Simulation summary

Formula	Symmetry	Case	Method	Remark	Surface energy γ [J m⁻²]
Hf3RuPd2	P4/mmm	(110) surface, 9.0 Å film	PBEsol	-	1.78
(110) tetragonal Ni3InAl2 surface	No. 123	8.3 Å thin film	r²SCAN+rVV10	doubtful: it includes the strain energy of another functional's geometry	1.70
PdCo2Ge2	P4/mbm	(100) surface, 10.2 Å film	r2SCAN	doubtful	1.50
(11-20) hexagonal ZnWN2 surface	No. 194	5.8 Å thin film	HSE06	-	2.78
(100) alpha-cristobalite germanium(IV) oxide surface	No. 92	7.5 Å thin film	PBEsol	-	0.40
(110) monoclinic Rb2TeO2F4 surface	No. 12	15.6 Å thin film	r2SCAN	-	0.21
(110) tetragonal Ti2Nb2CN3 surface	No. 123	6.5 Å thin film	SOGGA	doubtful: it includes the strain energy of another functional's geometry	1.66
(010) triclinic Ti2Ta4Nb surface	No. 2	18.3 Å thin film	PBEsol	-	2.58
(10-11) trigonal Fe4Co surface	No. 164	8.4 Å thin film	MEAM (force field)	-	2.33
(110) monoclinic MgPb4S4Se surface	No. 12	11.6 Å thin film	MACE-MPA-0 (machine-learned potential)	-	0.27
(010) orthorhombic SrCa2In2Ge surface	No. 63	5.8 Å thin film	HISS	doubtful: it includes the strain energy of another functional's geometry	0.42
RuPt	P4/nmm	(110) surface, 5.7 Å film	HSEsol	doubtful: it includes the strain energy of another functional's geometry	3.05
HfSn2SiO8	Immm	(010) surface, 9.8 Å film	r²SCAN+D3(BJ)	-	1.36
(11-20) trigonal silver indium ditelluride surface	No. 156	4.6 Å thin film	LDA	doubtful: it includes the strain energy of another functional's geometry	0.28
(11-20) rhombohedral V2CS surface	No. 166	4.6 Å thin film	PBEsol	-	2.18
(111) L12 Fe3Ni surface	-	4.0 Å thin film	optB86b-vdW	doubtful: it includes the strain energy of another functional's geometry	2.54
(100) tetragonal Mg2IrSi2 surface	No. 127	9.3 Å thin film	r²SCAN+SOC	-	1.68
PtSbSe	Pmn21	(010) surface, 5.2 Å film	PBEsol	-	1.36
Nb5Cr4Fe	P4/mmm	(110) surface, 4.3 Å film	PBEsol	-	2.67
(010) orthorhombic CsRbTlBi surface	No. 44	12.5 Å thin film	PET-OMat-S (machine-learned potential)	-	0.11
(100) tetragonal SrCaSi4 surface	No. 119	6.5 Å thin film	LDA	doubtful: it includes the strain energy of another functional's geometry	1.05
(100) monoclinic Y6SiTe3S2 surface	No. 12	10.0 Å thin film	N12	doubtful: it includes the strain energy of another functional's geometry	1.21
(110) cubic TaFe surface	No. 221	6.4 Å thin film	LDA	-	2.60
(010) monoclinic Ga3Al2P4Sb surface	No. 8	5.9 Å thin film	PET-MAD-S 1.6 (machine-learned potential)	-	0.85
(110) cubic TaW2Mo surface	No. 225	9.0 Å thin film	PET-OMAD-S (machine-learned potential)	-	3.21
(010) monoclinic ScBiSe3 surface	No. 11	7.9 Å thin film	SevenNet-l3i5 (machine-learned potential)	-	0.40
(001) orthorhombic Pt6Cu5As surface	No. 71	11.8 Å thin film	HSE06	doubtful: it includes the strain energy of another functional's geometry	1.89
(100) monoclinic Ru4NiSi5 surface	No. 12	17.6 Å thin film	r2SCAN	-	1.50
(001) tetragonal YCo4Sn2Ge4 surface	No. 121	8.3 Å thin film	PBEsol	-	1.43
(11-20) rhombohedral WRuNiSi3 surface	No. 160	3.9 Å thin film	BEEF-vdW	doubtful: it includes the strain energy of another functional's geometry	1.81
(100) monoclinic Ga2AlAs3 surface	No. 5	18.0 Å thin film	vdW-DF3-opt2	doubtful: it includes the strain energy of another functional's geometry	0.84
(001) orthorhombic LiLaSn2 surface	No. 63	11.3 Å thin film	PBEsol	-	0.75